Simulation summary

1. Ag2InZr (Fm-3m, No. 225), v(In) (q = 0) center, supercell size: 32 atoms: PBEsol density of states N(E) averaged over approximately EF ± 0.4 eV 0.383 states/eV per atom
2. TaW3 (Immm), (010) surface, 9.0 Å film: HISS+SOC calculated band-gap energy 0.0 eV